{"compound": "In₆I₃BrCl₂", "space_group": "No. 12", "method": "r2SCAN+rVV10", "nearest-neighbour bond length d(In–Cl) [Å]": 2.85, "nearest-neighbour bond length d(In–Br) [Å]": 2.98, "nearest-neighbour bond length d(In–I) [Å]": 3.17}
{"compound": "In₂Te₂S", "space_group": "No. 12", "method": "r2SCAN + spin-orbit coupling", "electronic band gap at the r2SCAN+SOC level [eV]": 1.41}
{"compound": "MoCs₂BrCl₅", "space_group": "No. 107", "method": "r2SCAN+U+rVV10 shifted to the HSE06 gap", "n(0)": 1.92, "high-frequency relative permittivity": 3.68, "n at 589 nm": 2.03, "zero-frequency electronic birefringence Δn(0)": 0.057, "birefringence at 589 nm": 0.128, "photon energy at which the direct absorption coefficient reaches 1 μm⁻¹ [eV]": 2.52}
{"compound": "barium palladium platinum arsenide (Ba₂PdPt₃As₄)", "space_group": "No. 115", "method": "r2SCAN meta-GGA", "interband contribution to ε2 at 3 eV": 8.0, "interband contribution to ε2 at 5 eV": 7.4}
{"compound": "Nb₂Rh₃In intermetallic", "space_group": "No. 123", "method": "r2SCAN meta-GGA", "interband contribution to ε2 at 3 eV": 18, "interband contribution to ε2 at 5 eV": 13}
{"compound": "C₂H₁₀Cl₄CuN₂", "space_group": "No. 14", "method": "r2SCAN+rVV10", "in-plane me* [m_0]": 2.0, "electron DOS mass mde [m_0]": 9.3, "electron effective density of states (Nc) at room temperature [per cm³]": 7.1e+20, "E(next same-spin CB) − E(lowest CB) [eV]": 0.00, "hole effective mass mp* [m_0]": 1.6, "in-plane hole mass [m_0]": 1.1}
{"compound": "Tl6MgBr8", "space_group": "Fm-3m", "method": "r2SCAN+rVV10", "volume per atom [Å^3/atom]": 37.1}
{"compound": "TiV₂Pt intermetallic", "space_group": "No. 40", "method": "r2SCAN meta-GGA", "resistivity–mean free path product along the worst axis [×10⁻¹⁶ Ω m²]": 25.1}
{"compound": "potassium copper uranium sulfide (KCuUS₄)", "space_group": "No. 2", "method": "r2SCAN meta-GGA", "hole effective mass mh* at 10° from the (001) normal [m_0]": 4.1, "valence-band hole effective mass at an angle of 14° to a [m_0]": 9.0, "hole effective mass mh* at 16° from the b* axis [m_0]": 32}
{"compound": "H₂ClI", "space_group": "No. 8", "method": "r2SCAN+rVV10", "volume per atom [Å^3/atom]": 23.9}
{"compound": "Li₂FeHP₂O₈", "space_group": "No. 4", "method": "r2SCAN+U", "Néel temperature TN [K]": 25, "mean-field critical temperature [K]": 34, "paramagnetic Curie temperature θp [K]": -36, "energy width of the spin-wave spectrum [meV]": 3.6, "spin-wave velocity vsw (maximum) [km/s]": 2.2, "lowest magnon velocity [km/s]": 0.93}
{"compound": "C₂₄H₃₀B₂N₂O₂", "space_group": "No. 2", "method": "r2SCAN+rVV10", "valence-band hole effective mass at an angle of 5° to c [m_0]": 9.8, "valence-band hole effective mass at an angle of 13° to a [m_0]": 48}